DFT results

According to r2SCAN+rVV10, a neutral S vacancy in Ag4TeS5 (I4/m) (S-rich) has a formation energy E_f of 0.49 eV.